Calculated properties

single-layer NbOBr$_2$ with the NbOI$_2$-type structure, at +1% biaxial strain, in a form with the cell's two metals shifted opposite ways, on the polar form's lattice
functional: r²SCAN+rVV10
remark: not checked against measurements
relative energy vs. the polar state: 10.45 meV per 8-atom cell

acetylacetone (enol) adsorbed on amorphous Si3N4 with 4.3 NH2 and 4.3 NH per nm², intact molecule, surface coverage 0.86 nm^-2
functional: RPA@PBEsol//r²SCAN+rVV10
remark: not checked against measurements; one small patch, and a learned potential made the glass; the surface is metastable, as it has a lower form
energy of adsorption, negative when adsorption is favorable: -0.52 eV

a Si dangling bond (backed by one Ge, one O and one Si) near the interface of HfO2/SiO2 on Si0.75Ge0.25(001) strained to Si, 0.6 Å into the Si0.75Ge0.25 from interface 1, the upper (001) face of Si0.75Ge0.25 against SiO2, total charge 0, reaction: Si-H + H2O → Si-OH + H2
functional: hybrid DFT (HSE06)
remark: one path at one site in one model; the products have a lower arrangement; not checked against measurements
energy of the final state with respect to the neutral passivated site alone and a free H$_2$O molecule: 0.39 eV

GaP, $\mathrm{W_{Ga}}$ defect, global-minimum configuration found for each charge state
functional: hybrid DFT (HSE06)
remark: not checked against measurements
ε(0/-1) − E$_{VBM}$ at ΔV/V = -1.5% (hydrostatic): 1.532 eV
ε(0/-1) − E$_{VBM}$ at ΔV/V = +1.5% (hydrostatic): 1.549 eV
charge transition level ε(0/-1) relative to the VBM at -2% biaxial strain in the (001) plane, most favorable defect orientation: 1.484 eV
charge transition level ε(0/-1) relative to the VBM at +2% biaxial strain in the (001) plane, most favorable defect orientation: 1.446 eV
CTL (0/-1) from the valence band edge at -1% strain, [110] uniaxial loading, most favourable orientation: 1.487 eV
CTL (0/-1) from the valence band edge at +1% strain, [110] uniaxial loading, most favourable orientation: 1.516 eV